First-principles data

r2SCAN+rVV10 predicts that PdNi$_2$ (10$\bar{1}$0) (space group P$\bar{3}$m1, no. 164) (9.0 Å film) has a density of states within about 0.2 eV of the Fermi level of 0.910 states/eV per atom, a spin polarisation near the Fermi level of -63.94 % and a largest spin moment on one atom of 1.128 μB. HSE06+D3(BJ) gives a two-dimensional (2D) nanosheet of palladium tetrafluoride (space group Cmce, no. 64) (1 layer) an ionization potential of 10.7 eV. WC predicts that the (110) surface of Mg8Pt2Ni (space group C2/m) (8.5 Å film) has a work function of 3.1 eV. PBEsol+DMFT predicts that Ge substituting for Ga in HfCoNiGa (space group F-43m) (1 in 8) has a largest lasting moment of a d shell in the paramagnet of 0.496 μB and a largest instantaneous moment of a d shell of 1.464 μB. r2SCAN+SOC gives HfZrC (11$\bar{2}$0) (space group P3m1, no. 156) (6.5 Å film) a theoretical band gap of 0.0 eV. HISS predicts that a (100)-oriented slab of Ca$_2$MgPt$_2$ (about 9 Å thick, with Ba for the outermost Ca) has a work function of 2.4 eV. TM predicts that ordered RuGe$_{0.5}$Si$_{0.5}$ (110) (space group Fm$\bar{3}$m, no. 225) (6.3 Å film) (remark: doubtful: it includes the strain energy of another functional's geometry) has a surface energy of 2.0 J/m². mBJ gives Li9Sb2As (space group Immm) a mean electron mass of 0.38 electron masses. DFT (PBEsol) gives a (10$\bar{1}$0)-oriented slab of MgCd$_3$Zn$_2$S$_6$ (about 12 Å thick ({11-20} on the underlying hexagonal axes), with O for the outermost S) a mean distance to the nearest neighbour of 2.243 Å, a height between the outermost atoms of 10.04 Å and a distance from a replaced site to the nearest atom of the rest of the film of 1.853 Å. HSEsol gives the (010) surface of K2CdSbH (space group P21/m) (9.6 Å film) a theoretical smallest direct gap of 1.953 eV. vdW-DF-cx predicts that YScAgCu (110) (space group P4mm, no. 99) (9.5 Å film) has a theoretical band gap of 0.0 eV. PBEsol0 gives In$_7$GaAsSb$_7$ (space group P1, no. 1) a theoretical widest gap near the Fermi level of 0.506 eV and a theoretical gap between filled and empty levels of 0.506 eV. r2SCAN+rVV10 gives a sheet of Ag2WSe4 (space group I-42m) (2 layers) a theoretical band gap of 1.2 eV. DFT (PBEsol) gives Ir$_2$ZnGa (space group P4/mmm, no. 123) a lowest optical phonon at the zone centre (negative if imaginary) of 97.02 cm⁻¹. r2SCAN+D3(BJ) predicts that sodium copper trifluoride (100) (space group Pnma, no. 62) (8.3 Å film) has an electron affinity of 5.6 eV. r2SCAN meta-GGA predicts that CaMgAu$_2$ (110) (space group P4/mmm, no. 123) (7.2 Å film) has a mean distance to the nearest neighbour of 2.847 Å, a distance between the film's outermost nuclei of 5.315 Å and a shortest distance between two atoms of 2.735 Å. HSE06 hybrid DFT predicts that the (11-20) surface of InBi (space group P-6m2) (5.1 Å film) (remark: doubtful) has a work function of 3.6 eV. r2SCAN meta-GGA predicts that a rhodium-on-tin substitution (6-fold site) in Pt$_2$Sn$_3$ (space group P6$_3$/mmc, no. 194) (16.7% Rh) has a lattice constant a of 4.381 Å, a lattice constant c of 12.48 Å, a mean distance from the doped site to its 6 nearest neighbours of 2.851 Å and a change in volume per atom of -3.980 %. PBEsol+D3 gives an oxygen-on-nitrogen substitution (site 1 of 3) in Ga$_3$AlN$_3$P (space group Pm, no. 6) (1 in 12) (remark: doubtful: it includes the strain energy of another functional's geometry) a substitution energy of -1.3 eV. PET-OMat-S (machine-learned potential) predicts that SrAgCrTe3 (space group P21/m) has a lowest optical phonon at the zone centre (negative if imaginary) of 29.66 cm⁻¹. DFT (PBEsol) gives CaPtPdIn (110) (space group F$\bar{4}$3m, no. 216) (4.7 Å film) a work function of 3.1 eV. HSEsol gives TiNb$_2$Ru$_3$ (10$\bar{1}$0) (space group P$\bar{3}$m1, no. 164) (11.4 Å film) (remark: doubtful: it includes the strain energy of another functional's geometry) a surface energy of 2.6 J/m². r2SCAN meta-GGA predicts that an aluminum-on-germanium substitution in SnPtGe (space group F$\bar{4}$3m, no. 216) (1 in 8) (remark: doubtful) has a substitution energy of -1.2 eV. PET-MAD-S 1.6 (machine-learned potential) predicts that a neutral molybdenum vacancy (site 2 of 2) in WMo$_2$SnS$_8$ (space group P3m1, no. 156) (36-atom cell, from the pure elements) (remark: doubtful: it includes the strain energy of another functional's geometry) has a defect formation energy of 6.0 eV.